| formula | space group | case | functional | result |
|---|---|---|---|---|
| Cu<sub>3</sub>AuSr<sub>4</sub> | Pmm2 | - | BEEF-vdW | atomic volume 29.8 Å³/atom |
| Hf5S2Se6Te2 | P3m1 | +1.2% biaxial strain in the (0001) plane | LAK | density of states N(E) averaged over approximately E<sub>F</sub> ± 0.4 eV 0.155 states/eV per atom |
| Ru4IrRhSi2 | P-4m2, #115 | - | r²SCAN | E<sub>f</sub> -0.02 eV/atom |
| Pd2Se3 | R-3m | - | rev-vdW-DF2 | computed E<sub>g</sub> 0.00 eV |
| SnAlCo<sub>4</sub>Mn<sub>2</sub> | R-3m | on the lattice of Mn2Co4AlGe | r²SCAN | C<sub>13</sub> 141.0 GPa; C<sub>33</sub> 498.4 GPa; C<sub>44</sub> 113.8 GPa; max. atomic spin moment m<sub>s</sub> 3.029 Bohr magnetons; ν<sub>H</sub> 0.286; longitudinal wave velocity of the polycrystalline aggregate 6.946 km/s |
| Mn4FeIr3 | I4/mmm | - | PBEsol | transverse elastic wave velocity in the polycrystal 2.684 km/s; θ<sub>D</sub> from the mean sound velocity 382.6 K |
| AuLiRb<sub>2</sub>H<sub>6</sub> | I4/mmm | -0.5% uniaxial strain along [100] | r²SCAN | atomic volume 15.9 Å³/atom |
| MoCuSe<sub>4</sub> | P-1 | P-1 order with 67% unlike pairs | PBEsol | E<sub>f</sub> -0.21 eV/atom |
| V7Zn | I4/mmm | - | PET-OMat-S (machine-learned potential) | lowest Γ-point phonon frequency excluding acoustic modes (imaginary reported as negative) 120.0 cm⁻¹ |
| Ga<sub>3</sub>Al<sub>5</sub>Sb<sub>4</sub>As<sub>4</sub> | Cm | - | r2SCAN+D4 | hole conductivity effective mass (directional harmonic mean) 0.224 m₀ |
| Fe2InGa3Se8 | C2 | spins ferromagnetic | r²SCAN | max. atomic spin moment m<sub>s</sub> 3.255 Bohr magnetons |
| Mo<sub>2</sub>ZrO<sub>8</sub> | C2/m | -0.8% uniaxial strain along [001] | r²SCAN | electron effective mass m* 1.00 m₀ |